Computed values

Compound	Symmetry	System	measured	Method	Remark	Result
GaHgITe	-	Cd at the Ga position in a sheet, 1 out of 9	-	HISS	doubtful	electron affinity 5.2 eV
ScTiP	P4/nmm	neutral N interstitial, 48-atom cell, from the pure elements	-	MACE-MPA-0 (machine-learned potential)	-	defect formation energy -1.4 eV
AlLiNiSc	Imm2	-	-	PBEsol	-	θD^el 494.2 K
BCNa	P63/mmc	Sr at the Na position, with 12.5% strontium	-	SOGGA11-X	doubtful	calculated widest DOS gap near the Fermi level EF 1.636 eV; M_tot per cell 0.000 μ_B; maximum site-projected spin moment 0.000 μ_B
ordered Mg0.25Zn0.75O	Cmmm	Sn at the Zn position (site 2 of 2), 1 out of 12	-	r²SCAN	-	ΔE_sub 3.3 eV
Cu4HfZn	F-43m	-	-	r²SCAN	-	cell parameter a 6.847 Å
AlBa2	I4/mmm	-	-	r²SCAN	-	density of states within about 0.4 eV of the Fermi energy 0.833 states/eV per atom
H4KMgRb	I4mm	-	-	r2SCAN-L	doubtful	mh* (harmonic average over directions) 1.640 mₑ
YSi2	-	(110) film, about 8 Å thick, with La for the outermost Y	-	PBEsol	-	density of states within about 0.2 eV of the Fermi energy 0.441 states/eV per atom
AsBaP2	P-1	-	-	TPSS	-	average electron effective mass 0.41 mₑ
CdSe3TeZn3	R3m	neutral Zn-on-Te antisite, 32-atom simulation cell, with respect to the elemental phases	-	MACE-MPA-0+D3(BJ) (machine-learned potential)	-	defect formation energy 2.6 eV
ordered GeSe0.5Te0.5	Pmc21	-	-	GW (G0W0 from r2SCAN)	-	calculated VBM–CBM gap 0.9 eV
Mo2O9Zn3	P21/m	Ti at the Mo position (site 2 of 2), 1 out of 4	-	r²SCAN	-	maximum site-projected spin moment 0.563 μ_B
NiAgAl2	P4/mmm	Pt substituting for Ni, 1 in 8	-	HSE06	-	density of states within about 0.4 eV of the Fermi energy 0.202 states/eV per atom
AuCsSSe2(001)	C2/c	10.6 Å thin film	-	HSE06	-	calculated VBM–CBM gap 2.5 eV
Ge7Sn5	P3	Al at the Sn position (next to 1 Ge and 3 Sn), 1 out of 15	-	HSE12	-	density of states within about 0.4 eV of the Fermi energy 0.111 states/eV per atom
Zr2InAl	P4/mmm	Si substituting for Al, 1 in 8	-	PBEsol	-	ΔE_sub -0.4 eV
RbSSe2Sn	P-1	Cl at the Se position (5-fold site), 1 out of 12	-	MS1	doubtful: it includes the strain energy of another functional's geometry	ΔE_sub 0.1 eV
ordered LaGa0.75Al0.25	Pmm2	-	-	PET-OMAD-S (machine-learned potential)	-	cell volume per atom 27 Å3/atom
Hg2SeTe	I-42d	(110) surface, 4.5 Å film	-	r²SCAN	-	calculated minimum direct band gap 1.454 eV
O4RuY(001)	P21/c	3.6 Å thin film	-	PBEsol+DMFT	-	maximum dynamically screened moment of a d shell in the paramagnetic state 0.811 μ_B; largest instantaneous d-electron local moment 1.616 μ_B
CN	-	(010) film, about 11 Å thick, with Si for the outermost C	-	PBEsol	-	average nearest-neighbor distance 1.452 Å; vertical height h between the lowest and highest atoms 9.874 Å; minimum distance d_min from a substitution site to any atom in the rest of the slab 1.670 Å
zeta′-Au5Sn	-	-	band gap = 0 eV (a metal, no gap)	HISS	-	calculated VBM–CBM gap 0.0 eV
Ge2HfPd2Zr	Cm	-	-	PET-OMAD-S (machine-learned potential)	-	cell volume per atom 17 Å3/atom
CoInIrSc(110)	F-43m	8.9 Å thin film	-	LDA	doubtful: it includes the strain energy of another functional's geometry	γ_surf 1.8 J/m2
CdKNaS4Sn	I-4	Au at the Cd position, 1 out of 4	-	HSE06	-	calculated E_LUMO − E_HOMO 1.126 eV; M_tot per cell 1 μ_B; maximum site-projected spin moment 0.335 μ_B
GaInPSb(010)	Cm	8.5 Å thin film	-	MS-B86bl	doubtful: it includes the strain energy of another functional's geometry	γ_surf 0.4 J/m2
AlGaHf	P4/nmm	-	-	r²SCAN	-	density of states within about 0.2 eV of the Fermi energy 0.362 states/eV per atom
AlCaMg(10-10)	P-62m	20.3 Å thin film	-	WC	doubtful: it includes the strain energy of another functional's geometry	γ_surf 1.0 J/m2
Cr2FeGaN	P4/mmm	neutral Fe vacancy, 30-atom simulation cell, with respect to the elemental phases	-	PET-OMat-S (machine-learned potential)	-	defect formation energy 0.4 eV
Cu4Ru4V	I4/mmm	-	-	r²SCAN	-	volumetric mass density 10.41 g/cm3; average nearest-neighbor distance 2.516 Å; cell parameter a 7.665 Å; c-axis length 3.853 Å; average nearest-neighbor distance around Ru (CN = 12) 2.626 Å; average nearest-neighbor distance around Cu (CN = 12) 2.606 Å
Al5FeGaY2	I4mm	-	-	MACE-MPA-0 (machine-learned potential)	-	cell volume per atom 18 Å3/atom